First-principles data

| Formula | Symmetry | Case | Theory | Remark | Result |
|---|---|---|---|---|---|
| gas-phase ion-pair formation e⁻ + InMe2(SMe) → InMe(SMe)⁺ + CH3⁻ + e⁻ | - | - | ωB97M-V//ωB97X-D3(BJ) | not checked against measurements | thermochemical threshold energy at 0 K 8.97 eV |
| Al<sub>3</sub>Sc film grown by thermal ALD from successive ScI<sub>3</sub>, AlI<sub>3</sub> and H<sub>2</sub> exposures, in that order, on Al/Sc-terminated Al<sub>3</sub>Sc(111) | - | doses: 10 Pa for 2 s then 100 Pa for 10 s then 100 Pa for 10 s, with 5 s purges | a mean-field microkinetic model on r2SCAN+rVV10//rev-vdW-DF2 (worse than guessing on published processes) | this model missed its lab check; no growth of Al3Sc, with solid ScI3 favoured; that may be false, as this functional puts deposition too far uphill; not yet steady | net Al growth per cycle (300 °C) -0.0093 atoms/nm²; net Sc growth per cycle (300 °C) 0.00 atoms/nm² |
| wurtzite-structure GaN with 8.33% of its cation sites occupied by La | - | (0001) film, -3% biaxial strain, one Ga<sub>44</sub>La<sub>4</sub>N<sub>48</sub> SQS | LDA | not checked against measurements | lattice constant a 3.126 Å; lattice constant c 5.312 Å |
| SiIN(CH<sub>3</sub>)<sub>2</sub>* dissociation to SiN(CH<sub>3</sub>)<sub>2</sub>* + I* over Si-terminated TiSi(210) (lattice constants b < c < a) | - | - | harmonic transition-state theory on r2SCAN+rVV10//rev-vdW-DF2 | the same calculation in rev-vdW-DF2 missed its lab check on barriers | log10 of the forward rate constant in s⁻¹ (200 °C) 11.9; log10 of the forward rate constant in s⁻¹ (300 °C) 12.0; log10 of the forward rate constant in s⁻¹ (400 °C) 12.1; log10 of the backward rate constant in s⁻¹ (300 °C, per site at unit coverages) 12.4 |
| gaseous SnHF2 | - | name: difluorohydridotin | ωB97M-V//ωB97X-D3(BJ) | not checked against measurements | vertical ionization energy 10.00 eV; adiabatic ionization energy 8.92 eV; vertical electron affinity 2.45 eV; adiabatic electron affinity 3.01 eV; anion vertical detachment energy 3.36 eV |
| OH-terminated amorphous HfO<sub>2</sub> (6.7 OH nm⁻²) | - | reaction [C4H11O3P]* + Ru(tmm)(CO)3 → [C4H11O3P]Ru(tmm)(CO)2* + CO (Ru(tmm)(CO)3 = tricarbonyl(trimethylenemethane)ruthenium) at a full inhibitor layer of butylphosphonic acid (bound by BuPO3H2 + OH* → PC4H10O3* + H2O; 3.3 per nm²), cell footprint 1.19 nm², gas pressure set to 10 Pa | transition-state theory on rev-vdW-DF2//r2SCAN+rVV10 | not checked against measurements; one patch of a glass that a learned potential made; with estimated vibrations | Arrhenius activation energy of the reaction from the adsorbed state (250 °C) 2.37 eV; log10 of the rate constant of the reaction from the adsorbed state in s⁻¹ (250 °C) -9.6; log10 of the reverse rate constant in s⁻¹ (250 °C) 8.8; log10 of the reaction probability per collision (250 °C) -23.2 |
| amorphous In-Ga-Zn oxide (In:Ga:Zn = 3:1:1) | - | O atom (neighbours In at 2.12 Å (which has 6 O), In at 2.14 Å (6 O), In at 2.18 Å (5 O), In at 2.28 Å (4 O); 3.66 Å from the defect) at an O vacancy (charge 0; the missing O was bonded to 3 In; nearest metals In at 1.7 Å, In at 2.0 Å, In at 2.6 Å, Zn at 3.3 Å and In at 3.6 Å) | LAK with a full core hole on r2SCAN geometries | such values missed their lab check; a learned potential made the glass | shift of the onset of the O K-edge absorption (relative to the same atom without the defect) -0.09 eV; shift of the centroid of the O K-edge absorption (relative to the same atom without the defect) 0.02 eV |
| adsorbate-free Ge(001)-(2x1) | - | band of the Ge-Si stretch of SiH2 bonded to Ge and Si (one mode per cell) at the reacting site after the step Si2H6(g) → Si2H5* + H* (at neighbouring atoms of two dimers in one row (bare Ge and bare Ge)), supercell cross-section 2.6 nm² | r2SCAN+rVV10 | the product may have lower forms | harmonic wavenumber 328 cm-1; harmonic wavenumber with D in place of H 308 cm-1 |
| gas-phase dissociation SiH2(OMe2)⁺ → SiH2⁺ + Me2O | - | - | ωB97M-V//ωB97X-D3(BJ) | not checked against measurements | dissociation energy at 0 K 2.94 eV |
| a free-standing (011) film of 8 cation layers cut from non-polar orthorhombic (Pbcn) ZrO2 | - | indexed on a 5.0 × 5.6 × 5.2 Å cell, with 3 H2O taken up on each face per 38 Å² cell | r2SCAN+rVV10 | not checked against measurements; the Pbcn crystal isn't quite a minimum | energy relative to the bulk monoclinic (P21/c) phase and free H2O at 0 K 100.5 meV per cation |
| CH3CH(CH3)NH adsorbed on Si-terminated CoSi2(111) | - | - | r2SCAN+rVV10//rev-vdW-DF2 | the same calculation in rev-vdW-DF2 missed its lab check | formation energy (against CH4(g), NH3(g) and H2(g)) 0.94 eV |
| amorphous ternary oxide containing indium and gallium in a mole ratio of 3 to 1 | - | H atom (neighbours Ga at 1.61 Å (which has 3 O), In at 1.87 Å (4 O); nearest O at 2.70 and 2.80 Å) at an O vacancy holding two H (charge +2; as one H on metal and a hydroxyl; the missing O was bonded to 1 In and 2 Ga; nearest metals In at 1.8 Å, Ga at 1.8 Å, Ga at 2.7 Å, Ga at 2.9 Å and Ga at 3.5 Å) | HSE06 on r2SCAN geometries | such values missed their lab check, which had only other elements; a learned potential made the glass | quadrupole coupling C_Q of ²H 0.101 MHz; field-gradient asymmetry η 0.14 |
| antiparallel bilayer HfS<sub>2</sub> with AbC AcB stacking | - | out-of-plane pressure of 8 GPa, stacking labeled bottom to top, anions in uppercase | r2SCAN+rVV10 | not checked against measurements | interlayer spacing between the facing atomic planes 2.544 Å; electrostatic potential step (vacuum above minus below) -1.9 mV; interlayer shear mode of rigid layers 28.3 cm-1; interlayer breathing mode of rigid layers 65.0 cm-1; mean electrostatic potential at the upper layer's atoms minus the lower's -12.2 mV; electron transfer from the lower layer to the upper 0.08 ×10¹² cm⁻² |
| otherwise H-covered 4H-SiC(000-1) with bilayer steps | - | reaction Br* + H* → HBr(g) (recombinative desorption) at an atom of a step's edge and a top atom bonded to it (Si-Br and C-H), 2.62 nm² cell | ωB97M-V//r2SCAN+rVV10 | r2SCAN+rVV10 missed its lab check on barriers; the saddle may be that of another motion | activation barrier 3.70 eV; reverse barrier (from the adsorbed products) -0.03 eV; overall barrier (largest rise from any state to a later one, desorption included) 4.03 eV |
| β-Si<sub>3</sub>N<sub>4</sub>(0001) surface terminated with 6.0 NH<sub>2</sub> and 6.0 NH per nm² | - | band of the rock of NH2 bonded to Si (the lower in wavenumber of 2 such; one mode per cell) at the reacting site after the step N-MoF5* + NH3 → N-MoF4(NH2)* + HF (earlier: MoF6 binds at N-H and loses F as HF; one surface proton had also moved), supercell cross-section 1.5 nm² | r2SCAN+rVV10 | such values missed their lab check in r2SCAN+rVV10; the product may have lower forms; less sure, as it couples to atoms that were held | harmonic wavenumber 788 cm-1 |
| LuNi | Pnma | r2SCAN structure, axes b < c < a | r2SCAN + SOC | - | mean Fermi velocity 4.51 ×10⁵ m/s |
| CH<sub>2</sub>CH(a) → CH<sub>2</sub>(a) + CH(a), CoSi(100), Co/Si termination | - | - | r2SCAN+rVV10//rev-vdW-DF2 | the same calculation in rev-vdW-DF2 missed its lab check; the slab's lower magnetic state isn't used | activation barrier from the adsorbed reactant 1.65 eV |
| the gas-phase reaction Al(C2H5)2F → Al(C2H5)2 + F | - | - | a collision-limit estimate on ωB97M-V//PBE0-D3(BJ) with Lindemann falloff | not checked against measurements | log10 of an upper bound on the rate constant in s⁻¹ (300 °C, in 100 Pa of N2) -44.5 |
| an O vacancy in amorphous In-Ga-Zn oxide (In:Ga:Zn = 2:1:3) | - | 162-atom sample no. 5 | DD-PBE0 + transition-state theory with r2SCAN prefactors | a learned potential made the glass; not checked against measurements | log10 of the defect's diffusivity in cm²/s (at 100 °C, Fermi level at the conduction band minimum, with trapping at charge 0) -21.8; log10 of the defect's diffusivity in cm²/s (at 200 °C, Fermi level at the conduction band minimum, with trapping at charge 0) -17.7; log10 of the defect's diffusivity in cm²/s (at 300 °C, Fermi level at the conduction band minimum, with trapping at charge 0) -14.9; log10 of the defect's diffusivity in cm²/s (at 400 °C, Fermi level at the conduction band minimum, with trapping at charge 0) -13.0 |
| gas-phase dissociative ionization e⁻ + BH2(NHMe) → BH2 + NHMe⁺ (rearranged) + 2 e⁻ | - | - | r2SCAN-D4//ωB97X-D3(BJ) | not checked against measurements | thermochemical threshold energy at 0 K 11.75 eV |
| CH<sub>3</sub>CH(a) → CH<sub>2</sub>CH(a) + H(a) on the W(110) facet | - | - | optB88-vdW//rev-vdW-DF2 | not checked against measurements | reaction energy (each species adsorbed separately) -0.75 eV |
| α-Al<sub>2</sub>O<sub>3</sub> | R-3c, no. 167 | Cu<sub>Al</sub> defect, charge -1, spin 1/2, about C1 symmetry, nucleus: O with 3 Al at 1.80 to 1.91 Å and 1 Cu at 2.16 Å, 2.16 Å from the atom with the most spin | r2SCAN on HSE06 geometries | in a test radical the isotropic part was over 25% off the all-electron value | isotropic ¹⁷O hyperfine coupling a -9.00 MHz; axial ¹⁷O hyperfine coupling b (A∥ = a + 2b) -4.97 MHz |
| bare bixbyite-type In<sub>2</sub>O<sub>3</sub>(111) | - | reaction InCl3(NMe3)2* + 3 H* (on O) → In vacancy holding 3 H + InCl3(NMe3)2(g) at a top In atom (originally bonded to 5 O), 1.78 nm^2 surface supercell | RPBE//r2SCAN+rVV10 | not checked against measurements; a state may be metastable | desorption energy of the etch product -0.88 eV |
| gas-phase dissociative electron attachment e⁻ + TiCl3(OiPr) → TiCl3⁻ + OiPr | - | - | PBE0-D3(BJ)//ωB97X-D3(BJ) | not checked against measurements | thermochemical threshold energy at 0 K 1.98 eV |
| aqueous cleavage of the B-N bond of B(OH)2-NHBH2 (a cluster model of boron nitride) by OH⁻ | - | explicit solvation by 3 further H2O, 1 mol dm⁻³ etchant, by an associative mechanism | ωB97M-V/SMD//B3LYP-D4 | this method missed its lab check; the change with temperature is unreliable | Gibbs energy barrier at 80 °C (largest rise from the reactants or any minimum reached first) 86.3 kJ/mol; log10 of the Eyring rate per bond in s⁻¹ (80 °C, 1 mol/L of etchant) 0.1 |
| AlH(CH<sub>3</sub>)<sub>2</sub>Cl(a) → AlH(CH<sub>3</sub>)Cl(a) + CH<sub>3</sub>(a), NiAl(110), Al/Ni termination | - | - | rev-vdW-DF2 | an earlier saddle may be higher | Al-C distance in the transition state (breaking bond) 2.83 Å; magnitude of the transition state's imaginary frequency (rigid slab) 85 cm-1; net Bader charge on the adsorbate in the transition state -0.85 e; zero-point correction to the forward barrier 0.00 eV |
| gas-phase reaction Hhfac → CF3CCC(CF3)O + H2O | - | Hhfac: hexafluoroacetylacetone (enol), hfac: hexafluoroacetylacetonate | CCSD(T)//PBE0-D3(BJ) | the same calculation in ωB97M-V missed its lab check on main-group barriers | activation enthalpy at 298 K (one step) 352.4 kJ/mol |
| gas-phase ion-pair formation e⁻ + InH2(NEt2) → InH(NEt2)⁺ + H⁻ + e⁻ | - | - | B2GP-PLYP-D3(BJ)//ωB97X-D3(BJ) | not checked against measurements | thermochemical threshold energy at 0 K 8.39 eV |
| hexagonal La<sub>2</sub>O<sub>3</sub> | P-3m1, no. 164 | Sr<sub>La</sub> defect, energetically preferred configuration in each charge state | HSE06 | not checked against measurements | relaxation volume (charge -1, Fermi level at the valence band top) 2.4 Å³; relaxation volume (charge -1, Fermi level at the conduction band bottom) 1.6 Å³; slope of the formation energy with tensile biaxial strain in the (001) plane (charge -1, Fermi level at the valence band top) -48 meV/%; slope of the formation energy with tensile strain under uniaxial stress along [100] (charge -1, Fermi level at the valence band top) -8 meV/% |
| the reaction SiH2N(CH3)2* → SiHN(CH3)2* + H* on Si-terminated tetragonal WSi2(112) | - | - | optB88-vdW//rev-vdW-DF2 | the same calculation in rev-vdW-DF2 missed its lab check | activation barrier from the adsorbed reactant 0.59 eV |
| Si | - | H<sub>i</sub>–Au<sub>Si</sub> complex, charge +1, C1 symmetry, local vibrational mode: the 2nd highest of 2, mainly a stretch of Si-H | r2SCAN | less sure, as it changed much in a smaller cell | share of the mode's kinetic energy (on the defect's H) 0.95; share of the mode's kinetic energy (on a Si 1.67 Å from the defect's H) 0.04; angle of the motion from a ⟨100⟩ direction (for the defect's H) 24 degrees |
| methylated amorphous SiO2 (a model of SiOCH), with 2.8 Si-CH3 and 1.4 OH per nm² | - | hexafluoroacetylacetone (enol) adsorbed, 1.45 nm² cell | r2SCAN+rVV10 | one patch of a glass that a learned potential made; the slab may have a lower form | shortest distance from the molecule's O to the surface's H 1.85 Å; net Bader charge of the adsorbed molecule -0.01 e |